| Formula | Space group | Case | Theory | Result |
|---|---|---|---|---|
| Sr2CaWO6 | P21/c | Ni on W's site | DD-RSH-CAM | transition level above valence band (-3/-4) 3.67 eV; transition level below conduction band (-3/-4) 2.33 eV |
| 4H-SiC | P63mc | As on Si's site next to interstitial C | HSE06 hybrid DFT | transition level above valence band (+3/+2) 0.37 eV; transition level below conduction band (+3/+2) 2.77 eV; transition level above valence band (+2/+1) 0.88 eV; transition level below conduction band (+2/+1) 2.26 eV; transition level above valence band (+1/0) 1.77 eV; transition level below conduction band (+1/0) 1.37 eV |